harmonic transition-state theory on r²SCAN+rVV10//rev-vdW-DF2 predicts that N2H4* dissociation to 2 NH2* on the Ru(0001) surface covered with 5.9 C2H5 per nm² (surface cell area 1.02 nm²) (remark: the same calculation in rev-vdW-DF2 missed its lab check on clean surfaces' barriers; any barrier to entering the layer is left out) has a log10 of the reactive sticking coefficient at 300 °C, neglecting site blocking by the layer of -2.1.